A nearest-neighbor C_Si–Sb_Si pair in diamond cubic silicon in Fd-3m, No. 227 (total spin moment of 1 μB in the 0 charge state and 0 μB in the -1 charge state) was studied in r2SCAN (remark: one charge would lose its carrier to a band; such values missed their lab check), where its E(q = 0, Req of q = -1) − E(q = 0, Req of q = 0) equals 0.16 eV, its S (q = 0, from the q = -1 geometry) equals 6.8, its ħω_eff, charge state q = 0, along the 0/-1 configuration coordinate equals 23 meV, its ħω_eff, charge state q = -1, along the 0/-1 configuration coordinate equals 24 meV and its spectral width of the emission at T = 0 K (h⁺ capture, initial q = -1) equals 0.15 eV.
Within DD-r2SCAN, a nearest-neighbor Sc_Si–Va_Si pair in 4H-silicon carbide (Si_k–Si_k site pair, M(q = 0) = 1 μ_B, M(q = -1) = 2 μ_B) (remark: the same atoms are lower as another defect; the spin is unsure; may be a broken-symmetry spin state; such values missed their lab check) is found to have an E(q = 0, Req of q = -1) − E(q = 0, Req of q = 0) of 0.51 eV, a S (q = 0, from the q = -1 geometry) of 7.5, a ħω_eff, charge state q = 0, along the 0/-1 configuration coordinate of 62 meV, an E(q = -1, Req of q = 0) − E(q = -1, Req of q = -1) of 0.42 eV, a S (q = -1, from the q = 0 geometry) of 7.0 and a ħω_eff, charge state q = -1, along the 0/-1 configuration coordinate of 53 meV.
Within DD-r2SCAN, S on O's site next to a vacancy of O in monoclinic HfO2 in P21/c (on the O site with 3 Hf neighbours at a mean 2.08 Å and the O site with 3 Hf neighbours at a mean 2.08 Å, net spin 0 μB at charge 0 and 1 μB at charge -1, in a metastable form at charge 0) (remark: one charge is never the lowest (negative U); such values missed their lab check) is found to have an E(q = 0, Req of q = -1) − E(q = 0, Req of q = 0) of 0.94 eV, a S (q = 0, from the q = -1 geometry) of 30, a ħω_eff, charge state q = 0, along the 0/-1 configuration coordinate of 25 meV and a ħω_eff, charge state q = -1, along the 0/-1 configuration coordinate of 24 meV.
A nearest-neighbor P_Si–P_Si pair in beta-silicon nitride in P63/m, No. 176 (total spin moment of 1 μB in the -1 charge state and 0 μB in the -2 charge state) was studied in HSE06 (remark: it has rearranged away from the named sites; one charge is never the lowest (negative U); such values missed their lab check), where its E(q = -1, Req of q = -2) − E(q = -1, Req of q = -1) equals 1.33 eV, its S (q = -1, from the q = -2 geometry) equals 27, its ħω_eff, charge state q = -1, along the -1/-2 configuration coordinate equals 45 meV, its E(q = -2, Req of q = -1) − E(q = -2, Req of q = -2) equals 1.29 eV, its S (q = -2, from the q = -1 geometry) equals 22 and its ħω_eff, charge state q = -2, along the -1/-2 configuration coordinate equals 52 meV.